Compound	Case	Theory	Remark	Thermochemical threshold energy at 0 K [eV]
gas-phase dissociative ionization e⁻ + pyrrolidine → C4H8N⁺ (SMILES [CH]1CCCN1) + H + 2 e⁻	-	r2SCAN-D4//ωB97X-D3(BJ)	-	8.98
the gas-phase dissociative ionization e⁻ + HNsBu2 → CH3CHNHCH(CH3)CH2CH3⁺ + C2H5 + 2 e⁻	parent molecule: di-sec-butylamine	B2GP-PLYP-D3(BJ)//ωB97X-D3(BJ)	this method's mean absolute error is over its lab check's limit	8.25